First-principles data

Task: estimate the r²SCAN+rVV10//rev-vdW-DF2 result for solid Zn(C8H16NS2)2 (C8H16NS2 has SMILES CCCN(C(=S)[S-])C(C)CC) (molecular crystal, space group P21/c, 4 formula units per primitive cell, an ordered model of a disordered crystal) (remark: the same calculation in rev-vdW-DF2 missed its lab check on differences between like compounds).
Answer: ΔE$_{sub}$ (static, no vibrations) 178.2 kJ/mol and enthalpy change on sublimation at 298 K 174.6 kJ/mol

Q: What does r²SCAN-D4//rev-vdW-DF2 give for the sublimation of WSF$_{4}$ (chain structure, space group Pca21, 8 formula units per primitive cell) (remark: the same calculation in rev-vdW-DF2 missed its lab check on differences between like compounds)?
A: The ΔE$_{sub}$ (static, no vibrations) is 74.6 kJ/mol, the enthalpy change on sublimation at 298 K is 70.0 kJ/mol and the DFT-D4 dispersion term in the electronic sublimation energy is 25.6 kJ/mol.

Q: What does rev-vdW-DF2 give for the sublimation ZnCl2(s) → ZnCl2(g) (framework structure, space group I-42d, 2 formula units per primitive cell) (remark: this method missed its lab check on differences between like compounds; this functional's sublimation energies depend on the pseudopotentials)?
A: The ΔE$_{sub}$ (static, no vibrations) is 130.8 kJ/mol and the enthalpy change on sublimation at 298 K is 127.4 kJ/mol.

Q: What does r²SCAN+rVV10//rev-vdW-DF2 give for solid Ru(C5H4Me)(CO)2I (molecular crystal, space group P-1, 2 formula units per primitive cell) (remark: the same calculation in rev-vdW-DF2 missed its lab check on differences between like compounds)?
A: The ΔE$_{sub}$ (static, no vibrations) is 110.4 kJ/mol and the enthalpy change on sublimation at 298 K is 105.6 kJ/mol.

Task: estimate the PBE0-D4//rev-vdW-DF2 result for solid Zr(C9H19O4Si2)2(OSiMe3)2 (C9H19O4Si2 has SMILES C[Si](C)(C)OC(=O)C=C([O-])O[Si](C)(C)C) (molecular crystal, space group C2/c, 2 formula units per primitive cell) (remark: the same calculation in rev-vdW-DF2 missed its lab check on differences between like compounds; the volume may be wrong, to judge by measurements).
Answer: ΔE$_{sub}$ (static, no vibrations) 156.5 kJ/mol, enthalpy change on sublimation at 298 K 151.8 kJ/mol and DFT-D4 dispersion term in the electronic sublimation energy 193.4 kJ/mol

Task: estimate the r²SCAN-D4//rev-vdW-DF2 result for solid In(iPr-amd)2Cl (molecular crystal, space group C2/c, 2 formula units per primitive cell) (remark: the same calculation in rev-vdW-DF2 missed its lab check on differences between like compounds).
Answer: ΔE$_{sub}$ (static, no vibrations) 129.1 kJ/mol, enthalpy change on sublimation at 298 K 125.6 kJ/mol and DFT-D4 dispersion term in the electronic sublimation energy 81.3 kJ/mol

Q: What does r²SCAN+rVV10//rev-vdW-DF2 give for solid Zn(tBu)2 (molecular crystal, space group Pnma, 4 formula units per primitive cell) (remark: the same calculation in rev-vdW-DF2 missed its lab check on differences between like compounds)?
A: The ΔE$_{sub}$ (static, no vibrations) is 81.4 kJ/mol and the enthalpy change on sublimation at 298 K is 77.1 kJ/mol.

Q: What does PBE0-D4//rev-vdW-DF2 give for solid Os(C7H10)(C6H6) (C7H10 has SMILES CC1=CCCC=C1) (molecular crystal, space group P212121, 4 formula units per primitive cell, hypothetical packing copied from the Ru analogue) (remark: the same calculation in rev-vdW-DF2 missed its lab check on differences between like compounds)?
A: The ΔE$_{sub}$ (static, no vibrations) is 92.8 kJ/mol, the sublimation enthalpy at 298 K, estimated as the static lattice energy magnitude minus 2RT is 87.9 kJ/mol and the DFT-D4 dispersion term in the electronic sublimation energy is 101.9 kJ/mol.

Q: What does rev-vdW-DF2 give for bulk solid Si$_{2}$Br$_{6}$ (molecular crystal, space group C2/m, 1 formula unit per primitive cell) (remark: this method missed its lab check on differences between like compounds; this functional's sublimation energies depend on the pseudopotentials)?
A: The ΔE$_{sub}$ (static, no vibrations) is 88.2 kJ/mol, the enthalpy change on sublimation at 298 K is 83.3 kJ/mol, the energy cost of breaking up the lattice into free molecules without geometry relaxation is 88.6 kJ/mol and the energy change upon gas-phase geometry optimization of a molecule extracted from the crystal is -0.4 kJ/mol.

Q: What does r²SCAN+rVV10//rev-vdW-DF2 give for solid Ni(C12H28NP2STe)2 (C12H28NP2STe has SMILES CC(C)P(=S)(N=P([Te-])(C(C)C)C(C)C)C(C)C) (molecular crystal, space group P-1, 1 formula unit per primitive cell) (remark: the same calculation in rev-vdW-DF2 missed its lab check on differences between like compounds)?
A: The ΔE$_{sub}$ (static, no vibrations) is 229.3 kJ/mol and the enthalpy change on sublimation at 298 K is 226.5 kJ/mol.

Task: estimate the PBE0-D4//rev-vdW-DF2 result for solid Ga(dmae)2Cl (molecular crystal, space group Pna21, 4 formula units per primitive cell, an ordered model of a disordered crystal) (remark: the same calculation in rev-vdW-DF2 missed its lab check on differences between like compounds).
Answer: ΔE$_{sub}$ (static, no vibrations) 98.6 kJ/mol, enthalpy change on sublimation at 298 K 93.1 kJ/mol and DFT-D4 dispersion term in the electronic sublimation energy 92.6 kJ/mol

Q: What does r²SCAN+rVV10//rev-vdW-DF2 give for the sublimation Al2(dmap)2(Me)4(s) → Al2(dmap)2(Me)4(g) (molecular crystal, space group P21/c, 4 formula units per primitive cell, hypothetical packing copied from the In analogue, an ordered model of a disordered crystal) (remark: the same calculation in rev-vdW-DF2 missed its lab check on differences between like compounds)?
A: The ΔE$_{sub}$ (static, no vibrations) is 128.1 kJ/mol and the sublimation enthalpy at 298 K, estimated as the static lattice energy magnitude minus 2RT is 123.1 kJ/mol.

Task: estimate the r²SCAN-D4//rev-vdW-DF2 result for solid Y(C9H19N2)(C5Me5)2 (C9H19N2 has SMILES CCC(=NC(C)C)[N-]C(C)C) (molecular crystal, space group P21/c, 4 formula units per primitive cell) (remark: the same calculation in rev-vdW-DF2 missed its lab check on differences between like compounds).
Answer: ΔE$_{sub}$ (static, no vibrations) 130.4 kJ/mol, sublimation enthalpy at 298 K, estimated as the static lattice energy magnitude minus 2RT 125.4 kJ/mol and DFT-D4 dispersion term in the electronic sublimation energy 92.3 kJ/mol

Q: What does r²SCAN-D4//rev-vdW-DF2 give for solid Ga(C6H14PSe2)3 (C6H14PSe2 has SMILES CC(C)P(=[Se])([Se-])C(C)C) (molecular crystal, space group P21/c, 4 formula units per primitive cell) (remark: the same calculation in rev-vdW-DF2 missed its lab check on differences between like compounds; the molecule's bonding changes as it leaves the crystal)?
A: The ΔE$_{sub}$ (static, no vibrations) is 183.0 kJ/mol, the sublimation enthalpy at 298 K, estimated as the static lattice energy magnitude minus 2RT is 178.0 kJ/mol and the DFT-D4 dispersion term in the electronic sublimation energy is 121.7 kJ/mol.

Q: What does rev-vdW-DF2 give for solid Ni(C4H10O2PS2)2 (C4H10O2PS2 has SMILES CCOP(=S)([S-])OCC) (molecular crystal, space group P21/c, 2 formula units per primitive cell) (remark: this method missed its lab check on differences between like compounds; this functional's sublimation energies depend on the pseudopotentials)?
A: The ΔE$_{sub}$ (static, no vibrations) is 161.1 kJ/mol, the enthalpy change on sublimation at 298 K is 157.7 kJ/mol, the energy cost of breaking up the lattice into free molecules without geometry relaxation is 163.9 kJ/mol and the energy change upon gas-phase geometry optimization of a molecule extracted from the crystal is -2.8 kJ/mol.

Task: estimate the r²SCAN+rVV10//rev-vdW-DF2 result for solid C10H24Cl2GeN6 (SMILES CN(C)C(=[N][Ge]([Cl])([Cl])[N]=C(N(C)C)N(C)C)N(C)C) (molecular crystal, space group P21/c, 4 formula units per primitive cell) (remark: the same calculation in rev-vdW-DF2 missed its lab check on differences between like compounds).
Answer: ΔE$_{sub}$ (static, no vibrations) 143.5 kJ/mol and sublimation enthalpy at 298 K, estimated as the static lattice energy magnitude minus 2RT 138.6 kJ/mol